DFT results

Ni3In2 (space group R-3m), +2.4% shear strain between [11-20] and [1-100] by GGA-PBE => average DOS within approximately ±0.2 eV of the Fermi level 0.509 states/eV per atom, strain energy 1.405 meV per atom, shear stress 1.200 GPa
HfWC2 (space group Pmm2), on the lattice of TaWC2 by GGA-PBE => average DOS within approximately ±0.2 eV of the Fermi level 0.709 states/eV per atom, average Fermi velocity 3.181 10⁵ m/s
SiC (space group Imm2) by r²SCAN => average DOS within approximately ±0.2 eV of the Fermi level 0.202 states/eV per atom
TaSi2 (space group I4/mmm), on the lattice of WSi2 by GGA-PBEsol => average DOS within approximately ±0.2 eV of the Fermi level 0.269 states/eV per atom, average Fermi velocity 7.797 10⁵ m/s
ordered W0.5Mo0.5 (space group Ama2) by GGA-PBEsol => average DOS within approximately ±0.2 eV of the Fermi level 0.497 states/eV per atom
InS (space group P63/mmc), started as wurtzite by optB86b-vdW => average DOS within approximately ±0.2 eV of the Fermi level 0.490 states/eV per atom, average Fermi velocity 5.672 10⁵ m/s, E − E(P63/mmc) 193.6 meV per atom
ordered Ta0.5Nb0.5O2 (space group Cmmm) by GGA-PBE => average DOS within approximately ±0.2 eV of the Fermi level 0.475 states/eV per atom
LiBi (space group P4/mmm), +1.6% uniaxial strain along [100] by GGA-PBEsol => average DOS within approximately ±0.2 eV of the Fermi level 0.321 states/eV per atom, average Fermi velocity 13.34 10⁵ m/s
Nb3Pb (space group Pm-3n), on the lattice of Nb3Al by r²SCAN (remark: doubtful: the average over energy may be far from the value at the Fermi level itself, and can even change the other way) => average DOS within approximately ±0.2 eV of the Fermi level 1.191 states/eV per atom
YLuSbBi (space group R3m), on the lattice of YLuAsBi by WC => average DOS within approximately ±0.2 eV of the Fermi level 0.160 states/eV per atom, average Fermi velocity 7.891 10⁵ m/s
TiMoS2Te2 (space group P-6m2), +1% biaxial strain in the (0001) plane by LDA => average DOS within approximately ±0.2 eV of the Fermi level 0.688 states/eV per atom, strain energy 1.402 meV per atom, average in-plane normal stress (+ tensile, − compressive) 1.014 GPa
Ni2ScIn (space group Fm-3m) by r²SCAN => average DOS within approximately ±0.2 eV of the Fermi level 0.603 states/eV per atom, average Fermi velocity 5.077 10⁵ m/s
TiGeSi (space group C2/c), +1.5% uniaxial strain along [100] by GGA-PBE => average DOS within approximately ±0.2 eV of the Fermi level 0.364 states/eV per atom, strain energy 2.293 meV per atom, tension-positive uniaxial stress 3.422 GPa
VCr3Si4 (space group R3), +2.4% biaxial strain in the (0001) plane by GGA-PBEsol => average DOS within approximately ±0.2 eV of the Fermi level 0.941 states/eV per atom, strain energy 16.73 meV per atom, average in-plane normal stress (+ tensile, − compressive) 8.787 GPa
Ti2TaHfSi4 (space group Pmmm), -1% biaxial strain in the (001) plane by GGA-PBE => average DOS within approximately ±0.2 eV of the Fermi level 0.560 states/eV per atom, strain energy 1.473 meV per atom, average in-plane normal stress (+ tensile, − compressive) -1.478 GPa
Au2Cu2In3Sn (space group Pmm2) by PW91 => average DOS within approximately ±0.2 eV of the Fermi level 0.332 states/eV per atom